| Formula | Space group | Method | Remark | Result | observed |
|---|---|---|---|---|---|
| monoclinic TiPN3 | No. 9 | DD-r2SCANH | - | bandgap difference (lowest direct − fundamental, DD-r2SCANH) 0.19 eV | - |
| cubic CuLa3Cl3 | No. 221 | r2SCAN+rVV10 | - | calculated bandgap energy 0.00 eV | - |
| trigonal Th3C2Te | No. 164 | GGA-PBEsol | - | enthalpy of formation -0.66 eV atom⁻¹ | - |
| CaIn2As2 | P63/mmc | HSE | - | calculated bandgap energy 0.56 eV | - |
| rhombohedral PbGa6Si4 | No. 167 | r²SCAN | - | net magnetization 0.00 Bohr magnetons per atom | - |
| tetragonal NiCoScSi2 | No. 119 | GGA-PBEsol | the magnetic order is undecided | net magnetization 0.00 Bohr magnetons per atom | - |
| monoclinic ScY2LuCl6 | No. 8 | r2SCAN+rVV10 | - | volume 24.5 Å³ per atom | - |
| trigonal W2ScCsO8 | No. 164 | DD-r2SCANH with spin-orbit coupling | - | bandgap difference (lowest direct − fundamental, DD-r2SCANH) 0.05 eV | - |
| rhombohedral Cu2CaLi2As2 | No. 166 | r²SCAN | - | r2SCAN electron-phonon resistivity at 300 K in the lowest-resistivity direction 54.85 uOhm cm | - |
| hexagonal AgYO2 | No. 194 | a calculation of effective masses (r2SCAN on HSE06's structure, without spin-orbit coupling) | - | ⟨m_h*⟩ 1.66 mₑ; m*_DOS,e 0.35 mₑ; effective electron mass m_n* in the direction of lowest mass 0.35 mₑ; effective electron mass m_n* in the direction of largest mass 0.36 mₑ; interband spacing to the next-higher band at the electron band edge 1.63 eV; hole density-of-states effective mass 2.79 mₑ | - |
| tetragonal PtSrH3 | No. 140 | isotropic Eliashberg theory in PBEsol | - | superconducting critical temperature T_c from the isotropic Eliashberg equations 0.9 K | - |
| trigonal Zr4P3Te2 | No. 164 | r2SCAN+rVV10 | - | largest principal plasma frequency 4.30 eV; plasma frequency anisotropy (ω_p,max − ω_p,min) 2.91 eV | - |
| Zr3Se4 | P63/m | r²SCAN | - | root-mean-square band velocity at E_F 3.74 10⁵ m/s; ω_p,max/ω_p,min 1.17 | - |
| tetragonal ZnCu2Br4 | No. 111 | HSE | - | calculated E_g^dir 2.79 eV | - |
| CaKF3 fluoroperovskite | No. 221 | HSE | - | calculated bandgap energy 8.45 eV | CaKF3 (Pnma): band gap 10.86 eV |
| cubic IrLaP | No. 198 | r²SCAN | - | net magnetization 0.00 Bohr magnetons per atom | - |
| anti-Ruddlesden–Popper Bi2Ca4O | - | r²SCAN | - | theoretical density 5.33 g cm⁻³; E_coh per atom 3.98 eV atom⁻¹ | - |
| tetragonal Pb2TlTe2Br | No. 139 | r²SCAN | - | clamped-ion dielectric permittivity ε(∞) 14.34 | - |
| cubic CaNa2SiO4 | No. 198 | HSE | - | calculated E_g^dir 5.14 eV | - |
| RbCaAs | P4/nmm | DFT-LDA | - | ω_max(Γ) without LO-TO splitting 231 1/cm | - |
| cubic AlRuMg2 | No. 216 | r²SCAN | - | calculated bandgap energy 0.00 eV | - |
| tetragonal IrRh4Sc2P2 | No. 123 | GGA-PBEsol | - | net magnetization 0.00 Bohr magnetons per atom | - |
| tetragonal Ga2BaGe2 | No. 139 | anisotropic Eliashberg theory in PBEsol | - | T_c obtained by solving the anisotropic Eliashberg equations 5.1 K | - |
| rhombohedral Ag2TeBr6 | No. 148 | r2SCAN+rVV10, averaged at 300 K | - | ⟨m_h*⟩ 2.62 mₑ | - |
| orthorhombic IrAsS | No. 31 | r2SCAN+rVV10 | - | enthalpy of formation -0.68 eV atom⁻¹ | - |
| monoclinic LiBrCl2 | No. 12 | r2SCAN+rVV10 | - | volume 22.6 Å³ per atom | - |
| rhombohedral Sn2BiTe2 | No. 160 | r²SCAN | - | net magnetization 0.00 Bohr magnetons per atom | - |
| CoPS | Pmn21 | HSE | - | calculated E_g^dir 2.50 eV | - |
| hexagonal TiKS2 | No. 194 | r2SCAN, from the Fermi surface | - | average plasma frequency 1.50 eV | - |
| LiAlTe2 | P3m1 | r2SCAN+D4 | - | volume 29.6 Å³ per atom | - |
| cubic Hg3Y | No. 221 | r²SCAN | - | theoretical density 12.02 g cm⁻³; E_coh per atom 1.76 eV atom⁻¹; DOS at the Fermi level 0.837 per eV per atom | - |
| trigonal Mo2Zr3S10 | No. 149 | r2SCAN+rVV10 | - | calculated E_g^dir 1.06 eV | - |